DFT results

Li5Mg7 in C2/m by r²SCAN -> real dielectric function ε1(633 nm) -23, dielectric loss factor ε″ at 633 nm wavelength 24